Computed values

crystal	symmetry	system	functional	remark	result
InCd3	Pm-3m	on the lattice of NbCd3	PBEsol	-	mean nearest-neighbor separation 2.988 Å; average distance from the In site to its 12 nearest neighbors 2.988 Å
GeIn2S2Te2	-	sheet	LDA	-	mean nearest-neighbor separation 2.666 Å; distance between the outermost atomic planes 9.765 Å; a-axis length 3.920 Å; average distance from the In site to its 3 nearest neighbors 2.570 Å
gamma-Nb₄N₃	I4/mmm, no. 139	+3% biaxial strain in the (100) plane, other dimensions held	PBEsol	-	mean nearest-neighbor separation 2.185 Å; min. Nb–1NN distance 2.181 Å; largest Nb–ligand distance in the first coordination shell 2.247 Å
2H-BaMnO3	P63/mmc	+2% biaxial strain in the (10-10) plane, other dimensions held	PBEsol	not the ground state	mean nearest-neighbor separation 2.098 Å; min. Mn–1NN distance 1.911 Å; largest Mn–ligand distance in the first coordination shell 1.913 Å
PbZrBa₂O₆	P4/mmm, no. 123	on the lattice of Ba2ZrTiO6	PBEsol	-	mean nearest-neighbor separation 2.198 Å; average distance from the Pb site to its 6 nearest neighbors 2.054 Å
NiFeMn₂	P4/mmm, no. 123	-2.25% biaxial strain in the (100) plane, other dimensions held	PBEsol	-	mean nearest-neighbor separation 2.399 Å; min. Ni–1NN distance 2.425 Å; largest Ni–ligand distance in the first coordination shell 2.425 Å
ScTaO4	P-4m2	on the lattice of TiTaO4	PBE	-	mean nearest-neighbor separation 2.018 Å; average distance from the Sc site to its 4 nearest neighbors 2.055 Å
Co₂MoTa	Cmmm, no. 65	+3.6% shear strain between [001] and [100]	PBEsol	-	mean nearest-neighbor separation 2.599 Å; min. Ta–1NN distance 2.599 Å; largest Ta–ligand distance in the first coordination shell 2.693 Å
ZnMg₃O₄	Pm3̄m, no. 221	+1% uniaxial strain along [110], other dimensions held	PBE	-	mean nearest-neighbor separation 2.136 Å; min. Zn–1NN distance 2.136 Å; largest Zn–ligand distance in the first coordination shell 2.147 Å
Cr2Se2Te	R3m	on the lattice of V2Se2Te	rev-vdW-DF2	-	mean nearest-neighbor separation 2.571 Å; average distance from the Cr site to its 6 nearest neighbors 2.599 Å
Fe₂Cr₂TiZr	Amm2, no. 38	-3% biaxial strain in the (010) plane, other dimensions held	PBE	-	mean nearest-neighbor separation 2.452 Å; min. Cr–1NN distance 2.280 Å; largest Cr–ligand distance in the first coordination shell 2.488 Å
wurtzite indium arsenide	P6₃mc, no. 186	-3% biaxial strain in the (0001) plane, other dimensions held	PBEsol	-	mean nearest-neighbor separation 2.580 Å; min. In–1NN distance 2.580 Å; largest In–ligand distance in the first coordination shell 2.602 Å